compound & symmetry & method & net magnetic moment [μB/atom] \\
\hline
rhombohedral BiMg$_2$InO$_6$ & R3, #146 & HSE06 & 0.0 \\
trigonal SrAlSiH & P3m1, #156 & r²SCAN & 0.0 \\
tetragonal silver tetrachloroaluminate & I-4, #82 & r2SCAN+rVV10 & 0.0 \\
PbPtO₃ & No. 148 & r²SCAN & 0.0 \\